DFT results

TaMoN (001)/AlSb (100) interface; r2SCAN+rVV10; shortest distance across: 1.92 Å; interface dipole: -1.90 eV
ZrSi₂ (010)/SiO₂ (001) [P4₃2₁2] interface; r2SCAN+rVV10; shortest distance across: 1.93 Å
Ag (100)/BaS (100) interface; r2SCAN+rVV10; shortest distance across: 2.82 Å; interface dipole: 1.72 eV
HoN (100)/Si (111) interface, coincidence cell 2; r2SCAN+rVV10; shortest distance across: 1.80 Å
Au (111)/HfO₂ (010) [Pbca] interface, coincidence cell 2; r2SCAN+rVV10; shortest distance across: 2.21 Å
ZrB₂ (0001)/YFeO₃ (110) interface; r2SCAN+rVV10; shortest distance across: 2.15 Å; interface dipole: 0.277 eV
YB₁₂ (110)/ScPdSb (110) interface; r2SCAN+rVV10; shortest distance across: 2.20 Å; interface dipole: -0.507 eV
BAs (110)/Si (111) interface; r2SCAN+rVV10; shortest distance across: 2.05 Å